hexagonal In (P-6m2, hexagonal) by r2SCAN+rVV10, for its lowest face -> surface energy 0.22 J/m², work function 4.01 eV; vs experimental value: In (tetragonal, In type, I4/mmm): work function = 4.08 eV
cubic Co6Sn2N (Fm-3m, cubic) by r2SCAN meta-GGA -> density 9.54 g/cm³, energy above competing phases 121 meV/atom, cohesive energy 4.29 eV/atom, states at Fermi level 0.43 per eV per atom